Calculated properties

1. KNaLi2Be4Sb2P2 (Cm): r2SCAN (remark: doubtful: the cell and its end members may not have kept one structure) energy of mixing from KNaLi2Be4P4 and KNaLi2Be4Sb4 in the C2/m structure 33.45 meV/atom